Computed values

Pt on BO2-ended BaZrO3 at +0% strain, Ru first | PBEsol | EOT of the interfacial dead layer: 0.467 Å of SiO₂ | separation work: 3.24 J m-2